## otherwise H-covered Ge(001)-2×1, reaction Sb(CH3)3(g) → Sb(CH3)2* + CH3* (dissociative adsorption) at the two atoms of one dimer (bare Ge and bare Ge), 2.56 nm² cell
HSE06-D3(BJ)//r2SCAN+rVV10 with a ωB97M-V cluster correction results
remark: not checked against measurements
E_ads before reaction (negative = bound): -1.58 eV

## amorphous SiOCN with 11% H and one added Ag atom, averaged over cells with only the lowest-energy site of each counted
HSE06 on r2SCAN geometries results
remark: not checked against measurements; the glass is a bond-switching model
trap level E_t − E_v (1+/1−): 3.21 eV

## gas-phase dissociative ionization e⁻ + SiF3(OtBu) → SiF2(OtBu) + F⁺ + 2 e⁻
CCSD(T)//ωB97X-D3(BJ) results
remark: not checked against measurements
reaction threshold energy from thermochemistry at 0 K: 24.45 eV

## pristine β-Ga₂O₃(010), band of the symmetric C-H stretch of CH3 bonded to N (2 modes per cell) at the reacting site after the step SiMe3(NMe2) → SiMe3* + NMe2*, 1.4 nm² per periodic cell
r2SCAN+rVV10 results
remark: the product may have lower forms
mean internuclear distance r of the bonds taking part in the stretch: 1.095 angstrom
bond-parallel Cartesian force constant k_∥ between the two bonded atoms: 29.1 eV/Å²

## amorphous Ga-Zn oxide (Ga:Zn = 2:1), Ga atom (bonded to 4 O; 3.95 Å from the defect) at interstitial H (charge -1; as a hydroxyl; nearest metals Ga at 2.5 Å, Ga at 2.7 Å, Ga at 3.1 Å, Ga at 3.3 Å and Ga at 3.3 Å)
r2SCAN results
remark: not checked against measurements; a learned potential made the glass; metals trap two of the electrons; includes a lasting rearrangement of the glass; without the cell's charged background, about 0.2 eV higher per unit of positive charge; with the core hole its sign may differ
initial-state Ga 1s core-level binding energy shift relative to the Ga average in the defect-free film: -0.06 eV
initial-state gallium 1s core-electron binding energy minus that of the same atom without the defect: -0.22 eV

## amorphous indium gallium zinc oxide with an atomic ratio of In:Ga:Zn = 1:3:6, O atom (bonded to 2 Ga and 1 Zn; 3.97 Å from the defect) at interstitial H (charge -1; as H on metal; nearest metals Zn at 1.7 Å, Ga at 1.7 Å, Zn at 2.5 Å, Zn at 2.9 Å and Zn at 3.1 Å)
HSE06 on r2SCAN geometries results
remark: such values missed their lab check; a learned potential made the glass; usually not the lowest form at this charge
nuclear quadrupole coupling constant C_Q of ¹⁷O: 4.44 MHz

## the reaction COOH* → CO2* + H* on Si/Ti-terminated Ti5Si3(0001)
RPBE//rev-vdW-DF2 results
remark: not checked against measurements; the program warned about an electronic state
energy change of the surface reaction, each species adsorbed on its own: -1.80 eV

## 4H-SiC (space group P63mc), Cl on C's site next to vanadium (V, which isn't a vacancy) on Si's site, in its lowest form at each charge
DD-r2SCAN results
remark: not checked against measurements
relaxation volume (charge state +3, electron reservoir at the VBM): 12.5 Å³
relaxation volume ΔV_rel of the +3 charge state, Fermi energy at the conduction band edge: 13.9 Å³
strain derivative of the defect formation energy, dE_f/dε, for biaxial tension in the (001) plane, q = +3, E_F at the VBM: -554 meV/%
strain derivative of the defect formation energy for uniaxial stress along [100] (tensile strain positive), charge state +3, E_F at the VBM, minimum over defect orientations: -223 meV/%
formation energy change per unit tensile strain under [100] uniaxial stress, highest value over orientations, q = +3, E_F at the valence band maximum: -217 meV/%